Computed values

C solute occupying an interstice in the Σ3 (111)/[1-10] symmetric tilt GB of bcc Mo, one C atom per 0.17 nm² of boundary, pulled along its normal at 0 K with the lateral lattice held, 30-site bicrystal 4.5 Å across at its narrowest with boundaries 14 Å apart, strain counted from the clean bicrystal's length | r²SCAN (remark: a rearranged structure's, as it gave way in part first, so it may depend much on the loading steps) | distance between the C-Mo neighbours that the load stretches most (at the highest stress) 3.81 Å | radius of the largest void, to the nearest nucleus (at the highest stress) 2.3 Å | largest lateral slip between neighbouring atoms (at the highest stress) 1.4 Å